1. HgSn2Bi2 (space group P4/mbm): r2SCAN+rVV10 resistivity times mean free path along worst axis 19.7 ×10⁻¹⁶ Ω m²
2. PtIr5Ti6 (space group No. 12): r²SCAN resistivity times mean free path along worst axis 23.3 ×10⁻¹⁶ Ω m²
3. Rh2SiSb (space group Pmc21): r²SCAN resistivity times mean free path along worst axis 54.1 ×10⁻¹⁶ Ω m²
4. BiZn2Pd8 (space group No. 12): r²SCAN resistivity times mean free path along worst axis 22.3 ×10⁻¹⁶ Ω m²
5. La12ScCo7 (space group R-3): r²SCAN resistivity times mean free path along worst axis 40.4 ×10⁻¹⁶ Ω m²
6. ZnMn4C2P (space group No. 187): r²SCAN resistivity times mean free path along worst axis 54.6 ×10⁻¹⁶ Ω m², spin polarisation of current 29 %
7. PtRuMnV (space group No. 47): r²SCAN resistivity times mean free path along worst axis 8.45 ×10⁻¹⁶ Ω m², spin polarisation of current -22 %
8. CuPtPdRh (space group No. 99): r²SCAN resistivity times mean free path along worst axis 12.3 ×10⁻¹⁶ Ω m², spin polarisation of current 26 %
9. AlZnAu6Ba2 (space group No. 166): r²SCAN resistivity times mean free path along worst axis 30.4 ×10⁻¹⁶ Ω m²
10. Pt5AlSn (space group P4/mmm): r²SCAN resistivity times mean free path along worst axis 22.4 ×10⁻¹⁶ Ω m²
11. Bi3TlBa2Li4 (space group No. 115): r2SCAN+rVV10 resistivity times mean free path along worst axis 139 ×10⁻¹⁶ Ω m², spin polarisation of current -25 %
12. Al2Ba3Si2 (space group No. 71): r²SCAN resistivity times mean free path along worst axis 441 ×10⁻¹⁶ Ω m²
13. PdSeS (space group No. 156): r2SCAN+rVV10 resistivity times mean free path along worst axis 21.0 ×10⁻¹⁶ Ω m²
14. NaSn5 (space group P-421m): r²SCAN resistivity times mean free path along worst axis 546 ×10⁻¹⁶ Ω m²
15. Sc6Sn2P (space group P-62m): r²SCAN resistivity times mean free path along worst axis 36.3 ×10⁻¹⁶ Ω m², spin polarisation of current 34 %
16. T2 phase W5SiB2: r²SCAN resistivity times mean free path along worst axis 10.9 ×10⁻¹⁶ Ω m²